First-principles data

LaRh2Ga (Pmmn) / DFT (r2SCAN) / mean Bader basin volume (La): 21.6 Å³ / mean Bader basin volume (Rh): 20.5 Å³ / mean Bader basin volume (Ga): 15.0 Å³
KLi2TiCl6 (P-1) / r²SCAN+U+rVV10 / mean Bader basin volume (K): 21.5 Å³ / mean Bader basin volume (Li): 3.6 Å³ / mean Bader basin volume (Ti): 9.4 Å³ / mean Bader basin volume (Cl): 31.0 Å³